Simulation summary

| compound | space group | case | theory | ionization energy [eV] |
|---|---|---|---|---|
| SnMg₃SrN₄ | Cm | (010)-oriented surface, 6.9 Å thick layer | optPBE-vdW | 4.2 |